tetragonal Ti3Zn2Ga (#123) by PET-MAD-S 1.6 (machine-learned potential) => cell volume per atom 15.3 Å3/atom
tetragonal BeCN2 (#122) by r2SCAN meta-GGA => cell volume per atom 9.4 Å3/atom
orthorhombic La2YNi (#62), (001)-oriented surface, 9.4 Å thick film by DFT (PBEsol) => work function 3.04 eV
Hf6VC7 (C2/m), neutral Hf vacancy (site 3 of 3), 42-atom cell by optB88-vdW (remark: doubtful: the average over energy may be far from the value at the Fermi level itself, and can even change the other way) => density of states within about 0.4 eV of the Fermi energy 0.233 states/eV per atom
La4Ir4ZnPd3 (P2/m) by PET-OMAD-S (machine-learned potential) => bulk elastic modulus 136 GPa
orthorhombic In2MnTeO8 (#65) by HISS => net magnetic moment μ 0.25 μB per atom
orthorhombic Sc2Co2Zn (#71), (100)-oriented surface, 11.8 Å thick film by HSE06 hybrid DFT => work function 3.73 eV
tetragonal CsAgCdTe2 (#119), (100)-oriented surface, 4.6 Å thick film by r2SCAN meta-GGA => E_vac − E_CBM 3.00 eV
triclinic BeAg2SiTe3Se (#1) by HSE06 hybrid DFT => calculated energy band gap 1.96 eV
rhombohedral SrPd2Bi (#166) by HSE06 hybrid DFT (remark: doubtful) => density of states within about 0.4 eV of the Fermi energy 0.365 states/eV per atom
rhombohedral Hf3C2 (#166), (11-20)-oriented surface, 9.8 Å thick film by r2SCAN meta-GGA => work function 3.24 eV
Ti3Ir2Si3 (Cmcm), neutral Ti vacancy (10-fold site), 48-atom cell by r2SCAN meta-GGA => mean outward displacement of first-shell atoms from the defect site -0.032 Å, largest atomic shift in the host crystal 0.136 Å